At the harmonic transition-state theory on optB88-vdW//rev-vdW-DF2 level, SiH3OC(CH3)(CHC(CH3)(O))* → SiH2OC(CH3)(CHC(CH3)(O))* + H* on Mo(321) (remark: the same calculation in rev-vdW-DF2 missed its lab check on barriers; a lower, chelated state may have been missed; it probably has a faster way to split) shows a log10(k1/s⁻¹), forward step, T = 200 °C of 10.9, a log10(k1/s⁻¹), forward step, T = 300 °C of 11.3 and a log10(k1/s⁻¹), forward step, T = 400 °C of 11.5.
According to transition-state theory on r2SCAN-D4//PBE0-D3(BJ), the gas-phase reaction P(iPr)3 → PH(iPr)2 + propene (remark: not checked against measurements) has a log10 of the high-pressure-limit rate constant in s⁻¹ at 200 °C of -16.8, a log10 of the high-pressure-limit rate constant in s⁻¹ at 300 °C of -11.5 and a log10 of the high-pressure-limit rate constant in s⁻¹ at 400 °C of -7.7.
According to RPBE, O solute atom at a CSL interface of Cu(111) and Ti(0001) (one impurity atom per 0.66 nm², near-coincidence match of 4:3 surface cells, in-plane rotation 30°, misfit accommodated by straining the titanium -0.6% and -0.6%) (remark: the same calculation in r2SCAN missed its lab check; an idealized interface, with no sites tried inside the Ti; the conductor would break within itself first) has a solute-induced change in the work of separation per solute atom in the Rice-Wang model, solute on the Cu side after fracture (negative = embrittling) of 2.71 eV.
According to rev-vdW-DF2//r2SCAN+rVV10, the reaction Hf* + 4 Cl* + 4 HBr(g) → Hf vacancy + HfBr4(g) + 4 HCl(g) at a top Hf atom (originally bonded to 4 O and 3 Cl) on chlorinated monoclinic HfO2(-111), with 9.2 Cl per nm² (1.31 nm² cell) (remark: r2SCAN+rVV10 missed its lab check on which materials etch; includes the strain of a crowded layer; may include a rearrangement of the surface) has an overall reaction energy, normalized per atom removed of 0.82 eV.
At the rev-vdW-DF2 level, CNH on Cu(111) (remark: this method missed its lab check) shows an energy of formation from CH4(g), NH3(g) and H2(g) of 2.67 eV.
At the HSE06 (relaxed in HSE06) + transition-state theory with r2SCAN prefactors level, H interstitial in amorphous In-Ga-Zn-O (In:Ga:Zn = 3:2:1) (mean value over samples) (remark: a learned potential made the glass; the activation energy is too high, to judge by measurements) shows a log10 defect diffusivity (cm²/s), 100 °C, EF at conduction band minimum, trapping at q = -1 of -17.4, a log10 defect diffusivity (cm²/s), 200 °C, EF at conduction band minimum, trapping at q = -1 of -14.0, a log10 defect diffusivity (cm²/s), 300 °C, EF at conduction band minimum, trapping at q = -1 of -11.8 and a log10 defect diffusivity (cm²/s), 400 °C, EF at conduction band minimum, trapping at q = -1 of -10.3.
At the hybrid DFT (HSE06) level, near-interfacial V_O defect containing 2 added H atoms, a-Al2O3 on a-InGaZn4O7 (2.2 Å from interface 1 on the amorphous InGaZn4O7 side) (remark: one site in one model; shallow levels aren't counted; the passivant doesn't stay bonded at the defect; includes a wider rearrangement of the stack) shows an equilibrium trap charge state with EF at Ev of a-InGaZn4O7 of 4 e and an equilibrium defect charge in the n-type limit, EF = EC of amorphous InGaZn4O7 of 0.00 e.
According to transition-state theory on r2SCAN+rVV10, the reaction Si-O + HF → Si-F + H-O of one molecule with one Si-O bond in OSG (SiCOH) with a Si-CH2-Si to Si-O-Si ratio of 1:3 (Si32C16O48H32 cell) (one bond selected for low ETS, r = 1.63 Å, θ(Si–O–Si) = 138°, nearest neighbors of attacked Si: 3 O and 1 C, of leaving O: 2 Si) (remark: not checked against measurements; the glass is a bond-switching model; the highest of 2 saddles; no tunnelling or back reaction) has a log10 of the pre-exponential factor in s⁻¹ at 900 °C, including the zero-point contribution of 11.9.